Experiment gives ThO2 (cubic, Fm-3m) a density of 10010 kg/m³ and a cohesive energy of 7.95 eV per atom (atomization enthalpy at 298 K, thermochemical cycle). thorium oxide (ThO2) (P4/nmm) was studied in r²SCAN, where its calculated density equals 10.47 g/cc, its ΔE vs. competing phases equals 222 meV per atom and its atomisation energy per atom equals 7.82 eV per atom.
Within r2SCAN+rVV10, KNb(AsO4)2 (C2/m) is found to have a calculated density of 3.74 g/cc, a ΔE vs. competing phases of 17 meV per atom and an atomisation energy per atom of 5.00 eV per atom.
AgCrP2Se6 (P-31c) was studied in r2SCAN+rVV10, where its calculated density equals 4.95 g/cc, its ΔE vs. competing phases equals -40 meV per atom and its atomisation energy per atom equals 3.37 eV per atom.
Ra7O4I6 (C2/m) was studied in r2SCAN+rVV10, where its calculated density equals 6.41 g/cc, its ΔE vs. competing phases equals 93 meV per atom and its atomisation energy per atom equals 4.20 eV per atom.
manganese chromium rhodium oxide (MnCrRh2O6) (P1) was studied in r2SCAN+U, where its calculated density equals 6.59 g/cc and its ΔE vs. competing phases equals 30 meV per atom.
In experiments on GeP (tetragonal high-pressure phase (distorted NaCl), quenched, I4mm), the density is 4.9 g/cm³ (X-ray density). germanium monophosphide (GeP) (F-43m) was studied in r2SCAN+rVV10, where its calculated density equals 3.90 g/cc, its ΔE vs. competing phases equals 354 meV per atom, its atomisation energy per atom equals 3.47 eV per atom and its Fermi-level density of states equals 1.00 per eV per atom.
vanadium fluoride (V2F9) (P1) was studied in r2SCAN+U, where its calculated density equals 3.20 g/cc and its ΔE vs. competing phases equals 29 meV per atom.
NaBaH3 (Pm-3m) was studied in r²SCAN, where its calculated density equals 3.54 g/cc, its ΔE vs. competing phases equals 31 meV per atom and its atomisation energy per atom equals 2.49 eV per atom.
sodium yttrium cobalt oxide (Na2YCo3O8) (R-3m) was studied in r²SCAN, where its calculated density equals 4.68 g/cc, its ΔE vs. competing phases equals 144 meV per atom, its atomisation energy per atom equals 4.82 eV per atom and its Fermi-level density of states equals 0.25 per eV per atom.
Within r²SCAN, CdMn3Te4 (P-4m2) is found to have a calculated density of 5.06 g/cc and an atomisation energy per atom of 3.06 eV per atom.
calcium indium osmium oxide (Ca2InOsO6) (P2_1/c) was studied in r²SCAN, where its calculated density equals 6.53 g/cc, its ΔE vs. competing phases equals 0 meV per atom and its atomisation energy per atom equals 5.42 eV per atom.
As measured, Y5S7 (C2/m) has a density of 4.18 g/cm³ (X-ray). Within r²SCAN, yttrium sulfide (Y5S7) (C2/m) is found to have a calculated density of 4.04 g/cc, a ΔE vs. competing phases of 0 meV per atom, an atomisation energy per atom of 5.84 eV per atom and a Fermi-level density of states of 0.12 per eV per atom.
In experiments on CsCdBr3 (hexagonal, P63/mmc), the density is 4.77 g/cm³. Within r2SCAN+rVV10, cubic perovskite CsCdBr3 (Pm-3m) is found to have a calculated density of 4.86 g/cc, a ΔE vs. competing phases of 18 meV per atom and an atomisation energy per atom of 2.79 eV per atom.
Within r²SCAN, Sr2H3 (P63/mmc) is found to have a calculated density of 3.47 g/cc, a ΔE vs. competing phases of 85 meV per atom, an atomisation energy per atom of 2.63 eV per atom and a Fermi-level density of states of 0.09 per eV per atom.
SrMgP2Se6 (P2_1) was studied in r2SCAN+rVV10, where its calculated density equals 4.32 g/cc, its ΔE vs. competing phases equals 71 meV per atom and its atomisation energy per atom equals 3.57 eV per atom.
ScTaFeSi2 (C2/m) was studied in r²SCAN, where its calculated density equals 7.57 g/cc, its ΔE vs. competing phases equals 97 meV per atom, its atomisation energy per atom equals 5.78 eV per atom and its Fermi-level density of states equals 0.28 per eV per atom.
barium magnesium hydride (Ba2MgH6) (P-3m1) was studied in r²SCAN, where its calculated density equals 3.99 g/cc, its ΔE vs. competing phases equals -23 meV per atom and its atomisation energy per atom equals 2.77 eV per atom.
CrVO4-type titanium(III) orthophosphate was studied in r2SCAN+U, where its calculated density equals 3.50 g/cc and its ΔE vs. competing phases equals -46 meV per atom.
lithium silver arsenide (Li5AgAs2) (P-6m2) was studied in r2SCAN+rVV10, where its calculated density equals 3.69 g/cc, its ΔE vs. competing phases equals 11 meV per atom and its atomisation energy per atom equals 2.85 eV per atom.
Within r2SCAN+U, 2H delafossite CuCoO2 (NM calculation) is found to have a calculated density of 6.54 g/cc.
Measurements on Cs2Zn3S4 (Cs2Mn3S4 type, Ibam) find a density of 4.22 g/cm³ (directly measured density). Within r²SCAN, cesium zinc sulfide (Cs2Zn3S4) (C222) is found to have a calculated density of 4.26 g/cc, a ΔE vs. competing phases of 38 meV per atom and an atomisation energy per atom of 3.09 eV per atom.
magnesium manganese aluminum oxide (MgMnAl2O6) (R3) was studied in r²SCAN, where its calculated density equals 4.24 g/cc, its ΔE vs. competing phases equals 26 meV per atom and its atomisation energy per atom equals 5.77 eV per atom.
Re5Os3Pd4 (P3m1) was studied in r²SCAN, where its calculated density equals 18.34 g/cc, its ΔE vs. competing phases equals 29 meV per atom, its atomisation energy per atom equals 6.57 eV per atom and its Fermi-level density of states equals 0.85 per eV per atom.
Cs4CoSe2I2 (Immm) was studied in r2SCAN+rVV10, where its calculated density equals 4.43 g/cc, its ΔE vs. competing phases equals 50 meV per atom and its atomisation energy per atom equals 3.14 eV per atom.
Measurements on KInSn2S6 (trigonal, R-3m) find a density of 3.498 g/cm³ (X-ray density). potassium indium tin sulfide (KInSn2S6) (C2/m) was studied in r2SCAN+rVV10, where its calculated density equals 3.99 g/cc, its ΔE vs. competing phases equals 23 meV per atom and its atomisation energy per atom equals 3.67 eV per atom.
Within r2SCAN+U, Cr2OF3 (C2) is found to have a calculated density of 4.21 g/cc and a ΔE vs. competing phases of 69 meV per atom.
Cs4FeS2I2 (Immm) was studied in r²SCAN, where its calculated density equals 3.88 g/cc, its ΔE vs. competing phases equals 36 meV per atom and its atomisation energy per atom equals 3.14 eV per atom.
Experiment gives Cr2O3 (R-3c) a density of 5.21 g/cm³ (specific gravity). Cr2O3 (C2/m) was studied in r2SCAN+U, where its calculated density equals 5.09 g/cc and its ΔE vs. competing phases equals 87 meV per atom.
aluminum chromium oxide (Al3Cr5O12) (R3) was studied in r2SCAN+U, where its calculated density equals 4.78 g/cc.
FeSbO2F4 (Cc) was studied in r2SCAN+U, where its calculated density equals 3.38 g/cc and its ΔE vs. competing phases equals 47 meV per atom.
VCrB8 (P2/m) was studied in r²SCAN, where its calculated density equals 4.17 g/cc, its ΔE vs. competing phases equals 77 meV per atom, its atomisation energy per atom equals 6.06 eV per atom and its Fermi-level density of states equals 0.21 per eV per atom.
Within r2SCAN+rVV10, manganese aluminum telluride (Mn5AlTe8) (P3m1) is found to have a calculated density of 6.09 g/cc, a ΔE vs. competing phases of 51 meV per atom, an atomisation energy per atom of 3.39 eV per atom and a Fermi-level density of states of 0.05 per eV per atom.